DFT results

* wurtzite zinc oxide (P63mc), Tc incorporated on the Zn sublattice, charge +2, spin 1/2, about Cs symmetry, nucleus: Zn with 4 O at 1.91 to 2.19 Å, 3.02 Å from the atom with the most spin: HSE06 (remark: the ground state is unsure; the isotropic part lacks core polarization) ⁶⁷Zn Fermi contact parameter a 17.0 MHz, axial hyperfine parameter b(⁶⁷Zn) (where A∥ = a + 2b) 0.45 MHz